Compound	Method	Remark	Result
a-SiO2-CaO-ZnO-B2O3 (14.8 mol% CaO, 12.7 mol% ZnO and 5.8 mol% B2O3, balance SiO2)	r2SCAN+rVV10	a learned potential made the glass	harmonic heat capacity (100 K) 0.279 J/(g K); harmonic heat capacity (150 K) 0.419 J/(g K); harmonic heat capacity (200 K) 0.532 J/(g K); harmonic heat capacity (250 K) 0.626 J/(g K); harmonic heat capacity (300 K) 0.703 J/(g K); harmonic heat capacity (400 K) 0.821 J/(g K)
a-Sb46Se41Ge13	r2SCAN+rVV10	a learned potential made the glass; this method failed its lab check; its conductivities tend to be low	Allen-Feldman thermal conductivity (100 K) 0.140 W/(m K); Allen-Feldman thermal conductivity (150 K) 0.147 W/(m K); Allen-Feldman thermal conductivity (200 K) 0.150 W/(m K); Allen-Feldman thermal conductivity (250 K) 0.151 W/(m K); Allen-Feldman thermal conductivity (400 K) 0.152 W/(m K); Allen-Feldman thermal conductivity (500 K) 0.153 W/(m K)
a-Ga0.46In0.35Sn0.19O1.595	r2SCAN+rVV10	a learned potential made the glass	mean Born charge (Ga) 2.98 e; mean Born charge (In) 3.30 e; mean Born charge (O) -2.06 e; mean Born charge (Sn) 3.98 e
a-Si0.5Te0.5	r2SCAN+rVV10	a learned potential made the glass	electronic dielectric constant 9.86; static dielectric constant 14.2